First-principles data

Compound, Functional, Interface energy [J/m²]
cadmium sulfide (10-10) covered by erbium, r²SCAN, -4.26
4H-SiC(000-1) covered by lanthanum monotelluride, r²SCAN, 2.01